Compound  Space group  System  Functional  Remark  Result  expt.
Mg2 Pd8 Zn1  P4/mmm  -  PET-OMat-S (machine-learned potential)  -  bulk modulus B 123 GPa  -
Ge5 Ni2 Pt3 Ti5  C2  Ga<sub>Ge</sub> defect (site 1 of 3), 1/10 substitution  SOGGA  doubtful: it includes the strain energy of another functional's geometry  substitution energy E<sub>sub</sub> 0.83 eV  -
As2 Cd1 Hg4 I4  P2<sub>1</sub>  neutral Hg<sub>Cd</sub> defect, 44 atoms per supercell  DFT-r2SCAN  -  mean radial displacement of the defect's first coordination shell (positive outward) 0.021 Å; largest displacement of a host atom 0.040 Å  -
YScPt2  Fm-3m  -  optB88-vdW  -  N(E) within ~0.2 eV of E<sub>F</sub> 0.622 states/eV per atom; mean Fermi speed 6.569 10⁵ m/s  -
Cd1 Cs2 Pb1  Cmcm  -  MACE-MPA-0 (machine-learned potential)  doubtful: it relaxed to a cell whose proportions differ from the given one's by over 8%  shear modulus (VRH average) 4.99 GPa; VRH-averaged elastic modulus E 12.92 GPa; VRH Poisson's ratio 0.293  -
Cd1 Se1 Te1 Zn1  I2<sub>1</sub>2<sub>1</sub>2<sub>1</sub>  Bi<sub>Se</sub> defect (site 2 of 2), 1/8 substitution  r2SCAN+D4  doubtful  net spin magnetization integrated over the cell 0.333 μB; largest local spin magnetic moment μ<sub>spin</sub> 0.079 μB  -
Al2 Ga1 N2 P1  P3m1  neutral P<sub>i</sub> defect, relative to the pure elements, supercell of 24 atoms  DFT-PBEsol  -  energy of formation 3.09 eV  -
(110) In1 Pd1 Pt1 Y1 surface  F-43m  9.5 Å slab  TM  -  work function Φ 3.63 eV  -
(0001) In1 Mg2 Ru1 surface  P6<sub>3</sub>/mmc  4.2 Å slab  DFT-PBEsol  -  work function Φ 3.35 eV  -
Ca1 Ru1 Zn1  C2/m  Zr<sub>Ca</sub> defect, 1/12 substitution  HISS  doubtful: this method may have relaxed the cell to another structure than the given one  N(E) within ~0.4 eV of E<sub>F</sub> 0.377 states/eV per atom  -
(100) In2 S3 surface  P2<sub>1</sub>/m  12.4 Å slab  HISS  -  theoretical smallest direct gap 2.524 eV  bulk In2 S3 (β, tetragonal, spinel type, I41/amd): smallest direct gap = 2.03 eV
(100) Pt1 Rh2 surface  I4/mmm  4.1 Å slab  r2SCAN+SOC  -  theoretical VBM–CBM gap 0.00 eV  -
BaPb3Ca4Te8  I4/mmm  -  DFT-r2SCAN  -  hole eff. mass (directional harmonic avg.) 0.179 mₑ; ΔH<sub>mix</sub> relative to BaCaTe<sub>2</sub> (P4/mmm) and PbCaTe<sub>2</sub> (P4/mmm) 6.154 meV per atom  -
Al5N4As  Cm  Sn substituting for Al (next to 4 N), 1 in 15  DFT (LDA)  -  N(E) within ~0.4 eV of E<sub>F</sub> 0.087 states/eV per atom  -
Sn1 Ti3  Pm-3m  -  DFT (LDA)  -  N(E) within ~0.4 eV of E<sub>F</sub> 1.536 states/eV per atom  -
(110) Al3 Cu1 Ru1 surface  I4mm  4.4 Å slab  r2SCAN+rVV10  -  work function Φ 4.65 eV  -